crystal; space group; case; theory; remark; result; lab value
Hf3Si4C2Ge5; R3m; -; PET-OMAD-S (machine-learned potential); -; "elastic stiffness constant C11 78.47 GPa; elastic stiffness constant C12 62.86 GPa; elastic stiffness constant C13 93.29 GPa; elastic stiffness constant C33 225.0 GPa; elastic stiffness constant C44 -22.10 GPa"; -
orthorhombic TiMnFePt; Pmmm; -; DFT (PBEsol); -; magnetic moment 1.09 Bohr magnetons per atom; -
tetragonal Al2CS; P-4m2; -; rMGGAC; -; me* 0.28 m_0; -
CuZr; Pm-3m; +3% uniaxial strain along [111]; DFT (PBEsol); -; "electronic DOS in a window of about ±0.2 eV centered on the Fermi energy 1.367 states/eV per atom; mean Fermi velocity ⟨vF⟩ 3.005 10⁵ m/s; E_strained − E_unstrained 5.047 meV/atom; σ (uniaxial, tension positive) 3.301 GPa"; -
trigonal Nb3ZrBi2P2; P3m1; -; AM05; -; cell volume per atom 19.8 A^3/atom; -
tetragonal Nb4Ge4BiSb3; I4mm; -; DFT (PBEsol); -; cell volume per atom 19.0 A^3/atom; -
tetragonal Hf5Bi4; I4/m; -; r2SCAN meta-GGA; -; electronic DOS in a window of about ±0.2 eV centered on the Fermi energy 0.947 states/eV per atom; -
cubic CsTlRuH6; F-43m; -; SevenNet-l3i5 (machine-learned potential); without LO-TO splitting; highest optical phonon frequency at Γ 1822 cm^-1; -
trigonal KInBiH; P3m1; -; DFT-LDA; -; ΔEf -0.28 eV/atom; -
rhombohedral Sr2IrNi; R3m; -; PET-OMat-S (machine-learned potential); without LO-TO splitting; highest optical phonon frequency at Γ 221 cm^-1; -
chalcopyrite CuGaS2; I-42d; -3% uniaxial strain along [110]; GLLB-SC; -; harmonic average of the effective mass of holes over crystal directions 0.476 m_0; unstrained CuGaS2 (chalcopyrite, I-42d): hole mass = 0.69 m_e
HfZrO4; P-4m2; +2.4% biaxial strain in the (001) plane, other dimensions held; DFT (PBEsol); doubtful; harmonic average of the effective mass of holes over crystal directions 1.370 m_0; -
triclinic C4N5S3; P-1; +1% biaxial strain in the (100) plane; rVV10; -; calculated electronic band gap 0.00 eV; -
rhombohedral NaCdBr3; R-3; -; DD-PBE0; -; calculated Eg^dir 5.187 eV; -
C12H32N2O9; C2; -; SevenNet-0+D3(BJ) (machine-learned potential); -; ΔEf -0.51 eV/atom; -
tetragonal K2CaCl4; I4/mmm; -; TPSS; -; cell volume per atom 33.2 A^3/atom; -
tetragonal HfTa2WO10; P4; at 10 GPa; DFT (PBEsol); doubtful; harmonic average of the effective mass of holes over crystal directions 0.575 m_0; -
monoclinic BaAgBiS3; P21/m; -; r2SCAN meta-GGA; -; me* 0.40 m_0; -
monoclinic Sc3Se2S2; C2/m; +1% uniaxial strain along [010]; DFT (PBEsol); -; cell volume per atom 21.6 A^3/atom; -
tetragonal CoPtNiGa; P4/nmm; -; mBEEF; -; magnetic moment 0.56 Bohr magnetons per atom; -
trigonal Fe7Al2; P-3m1; -; MEAM (force field); -; B0 150 GPa; -
KPH; P1; -3% uniaxial strain along [100]; evGW0@r²SCAN; -; calculated electronic band gap 3.74 eV; -
triclinic AgCuZnSnSe4; P1; -; PET-OMat-S (machine-learned potential); -; "transverse elastic wave velocity in the polycrystal 1.856 km/s; Debye temperature derived from elastic moduli 210.7 K"; -
tetragonal DyRu2Pb2; I4/mmm; -; PET-OMat-S (machine-learned potential); -; lowest optical-branch frequency at the BZ center (negative for an imaginary mode) -43.50 cm^-1; -